Calculated properties

In3Ca2 (space group Fdd2) | DFT-PBEsol | density of states within about 0.2 eV of the Fermi level 0.470 states/eV per atom | shear modulus (Hill average) 23.70 GPa | Young's modulus (Hill average) 59.46 GPa | Poisson's ratio (Hill average) 0.254 | longitudinal speed of sound in a polycrystal 3.736 km/s | transverse speed of sound in a polycrystal 2.145 km/s
Cu2Ti (space group P6/mmm) | DFT (LDA) | density of states within about 0.2 eV of the Fermi level 0.735 states/eV per atom | mean Fermi velocity 3.990 10⁵ m/s
CuPd2Ca2 (space group Fdd2), (100)-oriented surface, 9.6 Å thick layer | vdW-DF-cx | density of states within about 0.2 eV of the Fermi level 0.365 states/eV per atom
Mo4V5 (space group I4/mmm) | DFT-r2SCAN | density of states within about 0.2 eV of the Fermi level 0.912 states/eV per atom